- bare (-111) surface of monoclinic HfO₂, C atom (in C2H6N; bonded to 3 H and N; C-N 1.48 Å) of the adsorbed product of the step SiMe3(NMe2) → SiMe3* + NMe2*, coverage 0.76 per nm²: r²SCAN+rVV10 (remark: the product may have lower forms) shortest bond length C-H 1.09 Å, longest bond length C-H 1.12 Å, height above the adsorbate-free surface's top heavy atom 1.3 Å